Computed values

When the recoil ejection of MoF2 from the surface of initially bare Mo(110), then modified (added F: 4.8 per nm²) (kick along the outward normal to the group MoF2 as a whole with ligands that it shared with its neighbours, which has 10 Mo-Mo and 4 F-Mo bonds to the surface and whose Mo lies 1.37 Å below the highest atom, 0.84 nm² cell at 0 K, one trajectory after a recoil of 10.04 eV) is calculated with r2SCAN molecular dynamics, the magnetic moment within the MoF2's atomic spheres (at 161.02 fs) is 3.20 μB and the magnetic moment within the MoF2's atomic spheres (at 203.51 fs) is 3.36 μB.